Simulation summary

| compound | case | method | remark | result |
|---|---|---|---|---|
| cubic Cs(100) grown on tetragonal Cu2CdSiTe4(001) | - | r2SCAN+rVV10 | - | shortest interatomic distance across the interface 3.47 Å; interfacial dipole shift -2.96 eV |
| P in place of Si at the interface of C54-TiSi2(010) on Si(001) | 1.35×10¹⁴ per cm² | r2SCAN | a nearly equal site gives another shift; the contact is strongly strained; an idealized interface; this method failed its lab check | energy with respect to the main interfacial site when replacing Si in the silicon interior 0.94 eV; energy at the substitutional site in the seventh Si atomic layer relative to the main interface site 0.84 eV; energy at the substitutional site in the third Si atomic layer relative to the main interface site 0.21 eV; solute energy relative to the main interface site (Si site, second atomic layer on the Si side) 0.01 eV; E(Si site, 1st atomic layer of Si) − E(main interface site) 0.06 eV; ΔE(X_Si, layer 2 of C54-TiSi2), referenced to the main interface site 0.00 eV |
| Ni impurity at the Pt site of the PtSi(001)/Si(001) heterointerface | 0.84×10¹⁴ atoms/cm² | HSE06 | another sort of site lies lower; an idealized interface; the same calculation in r2SCAN failed its lab check | energy at an interstitial site in the interface with respect to the main interfacial site -0.17 eV; relative energy E_rel at the platinum site in the 4th atomic plane of PtSi (main interface site as reference) -0.04 eV; site energy when replacing platinum in the interior of PtSi, with the main interface site taken as zero 0.06 eV |
| HfO2(101) (tetragonal zirconia type) with a Sb(0001) overlayer | - | r2SCAN+rVV10 | - | interfacial spacing d 2.57 Å |
| As-doped NiSi(212)/Si(001) interface (As on Si site) | 1.69×10¹⁴ atoms/cm² | r2SCAN | a nearly equal site gives another shift; the contact is strongly strained; an idealized interface; this method failed its lab check | energy with respect to the main interfacial site when replacing Si in the silicon interior 0.70 eV; energy at the substitutional site in the seventh Si atomic layer relative to the main interface site 0.58 eV; energy at the substitutional site in the third Si atomic layer relative to the main interface site 0.11 eV; solute energy relative to the main interface site (Si site, second atomic layer on the Si side) 0.00 eV; E(Si site, 1st atomic layer of Si) − E(main interface site) 0.06 eV; site energy when replacing silicon in the interior of NiSi, with the main interface site taken as zero 0.88 eV |
| hexagonal CrSb(10-10) contact on cubic CrN(100) | - | r2SCAN+rVV10 with HSE06 band edges | this method failed a lab check: a barrier's change between two metals on one substrate | Schottky barrier Φn 0.62 eV; Schottky barrier Φp 1.00 eV |
| hexagonal InGaO3(0001) grown on tetragonal Bi2O2Se(112) | - | r2SCAN+rVV10 | - | ideal work of separation (W_sep) 0.99 J/m2; shortest interatomic distance across the interface 1.88 Å; interfacial dipole shift 0.78 eV |
| Ga_Si substitutional defect at the Si(110)/C49-TiSi2(021) interface | 0.6×10¹⁴ atoms/cm² | r2SCAN | the contact is strongly strained; the reference site may not be converged; an idealized interface; this method failed its lab check | solute segregation energy ΔE_seg referenced to a bulk-like site in Si -0.96 eV; E_interface − E_bulk(C49-TiSi2) of the dopant -0.25 eV |
| rock salt-type CaO(110) with a Mo(110) overlayer | - | r2SCAN+rVV10 with HSE06 band edges | - | Schottky barrier Φn 1.63 eV |
| cubic HfN(100) grown on tetragonal PdSe(001) | - | r2SCAN+rVV10 | - | shortest interatomic distance across the interface 2.06 Å; interfacial dipole shift -2.91 eV |
| Ge in place of Ga at the interface of Pt(001) on GaAs(001) | 1.56×10¹⁴ per cm² | HSE06 | an idealized interface; the same calculation in r2SCAN failed its lab check on Si and Ge | site energy when replacing gallium in the interior of GaAs, with the main interface site taken as zero 1.32 eV; energy of the impurity replacing Ga in the third atomic layer of GaAs with respect to the main interface site 0.33 eV; energy of the Ga-site substitutional defect in the first atomic layer on the GaAs side, relative to the primary interface site 0.00 eV |
| a-HfO2 with a Re3Ni metal gate | - | r2SCAN | a learned potential made the glass | separated-electrode WF 4.514 eV; work of separation W_sep without relaxation 2.367 J/m2 |
| R3m MoS2(0001) on P63mc AlN(0001)A | - | r2SCAN+rVV10 with HSE06 band edges | - | band offset VBM(film) − VBM(substrate) 0.74 eV; band offset CBM(film) − CBM(substrate) -3.49 eV |
| hexagonal VP(10-10) contact on cubic InAs(100) | - | r2SCAN+rVV10 with HSE06 band edges | this method failed a lab check: a barrier's change between two metals on one substrate | Schottky barrier Φn -0.47 eV; Schottky barrier Φp 0.76 eV |
| HfGe/GaP(110) metal-semiconductor junction | - | r2SCAN with HSE06 band edges | this method failed its lab check | Schottky barrier Φn 0.98 eV; Schottky barrier Φp 1.25 eV |
| ZrNI/ZrNCl bilayer | - | r2SCAN+rVV10 | - | interlayer binding energy per unit area 13.60 meV/Å²; vdW gap width 3.557 Å; dipole-induced potential step at the interface 0.038 eV |